Calculated properties

With ωB97M-V//ωB97X-D3(BJ), we obtain for dissociative ionization of gaseous TaS by electron impact to form Ta⁺ + S + 2 e⁻ (remark: not checked against measurements; a ground state's spin is unsure; an atom's spin-orbit lowering may be too small) a 0 K thermochemical threshold energy of 12.94 eV. Calculations on the gas-phase dissociative electron attachment e⁻ + InCl2(NiPr2) → InCl(NiPr2)⁻ + Cl with PBE0-D3(BJ)//ωB97X-D3(BJ) (remark: not checked against measurements) yield a 0 K thermochemical threshold energy of 1.30 eV. Calculations on the gas-phase dissociative ionization e⁻ + TiEt → Ti + C2H5⁺ + 2 e⁻ with CCSD(T)//ωB97X-D3(BJ) (remark: not checked against measurements; a ground state's spin is unsure) yield a 0 K thermochemical threshold energy of 9.85 eV. Calculations on the gas-phase dissociative ionization e⁻ + MePO3H2 → CH3P(O)OH⁺ + OH + 2 e⁻ (parent molecule: methylphosphonic acid) with CCSD(T)//ωB97X-D3(BJ) (remark: not checked against measurements) yield a 0 K thermochemical threshold energy of 12.67 eV. Calculations on the gas-phase dissociative ionization e⁻ + InMeCl2 → InMeCl + Cl⁺ + 2 e⁻ with B2GP-PLYP-D3(BJ)//ωB97X-D3(BJ) (remark: not checked against measurements) yield a 0 K thermochemical threshold energy of 16.76 eV. With B2GP-PLYP-D3(BJ)//ωB97X-D3(BJ), we obtain for the gas-phase dissociative ionization e⁻ + Hf(MeCp)(NMe2) → Hf(NMe2) + MeCp⁺ + 2 e⁻ (remark: not checked against measurements; a ground state's spin is unsure) a 0 K thermochemical threshold energy of 12.09 eV. Calculations on the gas-phase ion-pair formation e⁻ + SiH3(OSiMe3) → SiH3⁻ + OSiMe3⁺ (rearranged) + e⁻ with CCSD(T)//ωB97X-D3(BJ) (remark: not checked against measurements) yield a 0 K thermochemical threshold energy of 10.19 eV. Calculations on the electron-attachment-induced cleavage of vapor-phase AlBr3(CO) into neutral AlBr2(CO) and the atomic bromine anion with ωB97M-V//ωB97X-D3(BJ) (remark: not checked against measurements) yield a 0 K thermochemical threshold energy of 1.04 eV. With r2SCAN-D4//ωB97X-D3(BJ), we obtain for the gas-phase dissociative electron attachment e⁻ + POBr2 → POBr + Br⁻ (remark: not checked against measurements) a 0 K thermochemical threshold energy of -1.90 eV. With r2SCAN-D4//ωB97X-D3(BJ), we obtain for the gas-phase dissociative electron attachment e⁻ + AlCl2(NiPr2) → AlCl2⁻ + NiPr2 (remark: not checked against measurements) a 0 K thermochemical threshold energy of 1.52 eV. Calculations on the gas-phase dissociative ionization e⁻ + Rh(hfac)(C2H4) → Rh(C2H4) + hfac⁺ (rearranged) + 2 e⁻ (hfac: hexafluoroacetylacetonato) with B2GP-PLYP-D3(BJ)//ωB97X-D3(BJ) (remark: not checked against measurements) yield a 0 K thermochemical threshold energy of 13.88 eV. Calculations on the gas-phase dissociative ionization e⁻ + BHMeCl → BHMe + Cl⁺ + 2 e⁻ with r2SCAN-D4//ωB97X-D3(BJ) (remark: not checked against measurements) yield a 0 K thermochemical threshold energy of 18.27 eV. With PBE0-D3(BJ)//ωB97X-D3(BJ), we obtain for the gas-phase dissociative electron attachment e⁻ + FeCpCl(CO) → FeCl(CO) + Cp⁻ (remark: not checked against measurements; a ground state's spin is unsure) a 0 K thermochemical threshold energy of 0.64 eV. With PBE0-D3(BJ)//ωB97X-D3(BJ), we obtain for the gas-phase electron-impact dissociative ionization e + PtBr2 → PtBr⁺ + Br + 2e (remark: not checked against measurements) a 0 K thermochemical threshold energy of 12.44 eV. Calculations on the gas-phase dissociative ionization e⁻ + TeH(iPr) → Te(iPr) + H⁺ + 2 e⁻ with CCSD(T)//ωB97X-D3(BJ) (remark: not checked against measurements; a structure keeps a stray imaginary mode) yield a 0 K thermochemical threshold energy of 16.31 eV. With PBE0-D3(BJ)//ωB97X-D3(BJ), we obtain for neutral loss of NH2 on electron ionization of gaseous Sn(NH2)3 (products: Sn(NH2)2⁺ + NH2 + 2 e⁻) (remark: not checked against measurements) a 0 K thermochemical threshold energy of 9.62 eV. With CCSD(T)//ωB97X-D3(BJ), we obtain for the electron-induced loss of a singly charged oxygen cation from gas-phase TaO2F leaving neutral TaOF and 2 free electrons (remark: not checked against measurements) a 0 K thermochemical threshold energy of 20.27 eV. With CCSD(T)//ωB97X-D3(BJ), we obtain for dissociative electron capture by BrF yielding Br⁻ + F in the gas phase (remark: not checked against measurements) a 0 K thermochemical threshold energy of -0.77 eV. With r2SCAN-D4//ωB97X-D3(BJ), we obtain for the gas-phase dissociative ionization e⁻ + C2H3F → CH2=CF⁺ + H + 2 e⁻ (parent molecule: fluoroethylene) a 0 K thermochemical threshold energy of 13.41 eV. Calculations on the gas-phase electron-impact dissociative ionization e + SnF2Br → SnF2⁺ + Br + 2e with CCSD(T)//ωB97X-D3(BJ) (remark: not checked against measurements) yield a 0 K thermochemical threshold energy of 12.15 eV. With B2GP-PLYP-D3(BJ)//ωB97X-D3(BJ), we obtain for ion-pair production in the gas phase (e + C2H3F → C2H3⁺ + F⁻ + e) (parent molecule: fluoroethylene) (remark: not checked against measurements) a 0 K thermochemical threshold energy of 10.47 eV. Calculations on the gas-phase dissociative electron attachment e⁻ + Sb(SiMe3) → Sb + SiMe3⁻ with PBE0-D3(BJ)//ωB97X-D3(BJ) (remark: not checked against measurements) yield a 0 K thermochemical threshold energy of 1.63 eV. With ωB97M-V//ωB97X-D3(BJ), we obtain for the gas-phase dissociative ionization e⁻ + HfMeF3 → HfF3 + CH3⁺ + 2 e⁻ (remark: not checked against measurements) a 0 K thermochemical threshold energy of 13.24 eV. Calculations on the gas-phase dissociative electron attachment e⁻ + Se(vinyl)2 → Se(vinyl)⁻ + C2H3 with r2SCAN-D4//ωB97X-D3(BJ) (remark: not checked against measurements) yield a 0 K thermochemical threshold energy of 0.81 eV.